First-principles data

Formula	Symmetry	System	Theory	Remark	Volume [Å³/atom]
Co2YLa	Amm2	-	MACE-MPA-0 (machine-learned potential)	-	21.3
HgZnSe2	P-4m2	-	PET-MAD-S 1.6+D3(BJ) (machine-learned potential)	-	25.6
Ga2AlInAs4	Amm2	-	PET-OMAD-S (machine-learned potential)	-	24.1
KNa2Ag3SbP	R3m	-	DFT (r2SCAN)	-	25.2
Ca2AuAg	P4/mmm	-	rev-vdW-DF2	-	24.1
Cd5SeTe4	R3m	-3% biaxial strain parallel to (0001)	PET-OMat-S (machine-learned potential)	-	33.7
K2CsAsO4	I-42m	at 5 GPa	r²SCAN+D3(BJ)-ATM+SOC	-	17.8
GeSiC	P3m1	at 12 GPa	PET-OMat-S (machine-learned potential)	-	13.0
AlHBr	Immm	-	GAM	doubtful: it relaxed to a cell whose proportions differ from the given one's by over 8%	31.2
CaCd2ZnTe4	R3m	-	DFT (PBEsol)	-	34.4
Cd4BeS4Se	R3m	-	DFT (PBEsol)	-	23.2
CuHfGe	P63/mmc	-	r²SCAN+SOC	-	15.8
ZrMoN	P31m	-	DFT (PBEsol)	-	13.5
Rb3OI	Pm-3m	-	WC	-	34.0
La2Ca3	R-3m	at 6 GPa	PET-OMat-S (machine-learned potential)	-	32.3
Ti5Ir3	P4/mmm	-	DFT (r2SCAN)	-	15.1